crystal; space group; system; functional; calculated band gap [eV]; lab value
ordered BaS0.2Se0.8; Immm, orthorhombic; -; WC; 1.9; -
C16H10ZnN4O2; P-1, triclinic; at 2 GPa; PBE0; 4.0; -
Co2Mn4Pd3; C2/m, monoclinic; -; PBEsol+DMFT; 0.0; -
Au2CuSn; Fm-3m, cubic; -; PBEsol+SOC; 0.0; -
AuClI2K4; Cmmm, orthorhombic; -; DD-PBE0; 4.6; -
HfS8SnV2; P2/m, monoclinic; no spin; DFT-r2SCAN; 0.0; -
GeLiLuNi; F-43m, cubic; -; HSEsol; 0.8; -
V2CO; P63/mmc; -; r2SCAN+D3(BJ); 0.0; -
GaMoRh6; P4/mmm, tetragonal; -1.2% uniaxial strain along [100]; DFT-HSE06; 0.0; -
K2NiF4-type Ca2GeO4; I4/mmm; -1.5% biaxial strain in the (001) plane; DFT-HSE06; 5.3; -
hafnium(IV) silicate; Cmmm, orthorhombic; -; GW (G0W0@HSE06); 4.4; HfSiO4 (amorphous): band gap = 6.0 eV
CdO4SnZn; P2/m, monoclinic; -; DFT-HSE06; 2.4; -
AgHf3Mn2; P4/mmm, tetragonal; -; DFT-HSE06; 0.0; -
Al3In2N7Sc2; I4/mmm, tetragonal; +1.5% biaxial strain in the (001) plane, other dimensions held; DFT-HSE06; 1.8; -
LaZnGa3; I-4m2; -; DFT-PBEsol; 0.0; -
B3InN4; Amm2, orthorhombic; -; DD-RSH-CAM; 2.1; -